DFT results

formula  space group  functional  calculated E_gap [eV]
monoclinic Cr3CoP4  Pm, monoclinic  r2SCAN  0.00
rhombohedral Sr2AsI  R-3m, rhombohedral  HSE06  2.10
orthorhombic BaVO2(SeO3)F  Pbca, orthorhombic  HSE06  4.57
orthorhombic K2TeCl5  Cmcm, orthorhombic  r²SCAN+rVV10  0.00
orthorhombic Tl2AlF5  Cmcm, orthorhombic  HSE06  4.91
KNaMnSi4O10  P-1  HSE06  4.18
LaGaTiO5  C2/c  HSE06  4.55
tetragonal Y4TiIr5  P4/mmm, tetragonal  r2SCAN  0.00
tetragonal SrAg2O4  I4_1/a, tetragonal  HSE06  2.47
hexagonal Pd6In2Te  P-62m, hexagonal  HSE06  0.00
monoclinic SrBiSe3  C2/m, monoclinic  HSE06  1.56
orthorhombic Am4O4S3  Amm2, orthorhombic  r2SCAN  0.00
Na4CoRh3O8  R-3m  HSE06  3.03
triclinic C10H18BF3NO3PS  P-1, triclinic  HSE06  4.40
orthorhombic Ti3WMo2B4  Amm2, orthorhombic  r2SCAN  0.00
BaSr3Te4  Pm-3m  HSE06  2.39
hexagonal V4WS8  P6_3/mmc, hexagonal  HSE06  0.34
CaEuAl3O7  P21  HSE06  3.22
AlVCl6  C2/c  r²SCAN+U+rVV10  1.48
monoclinic SrPdZrTe3  P2_1/m, monoclinic  HSE06  0.00
Ba2Co(PO4)2  P21/c  r²SCAN+U  3.77
monoclinic Bi2AsS2  C2/m, monoclinic  GW (G₀W₀@r²SCAN)  0.76
monoclinic Ag3BiSe4  C2/m, monoclinic  HSE06  0.00
hexagonal Ti4AlC2Sb  P-6m2, hexagonal  r2SCAN  0.00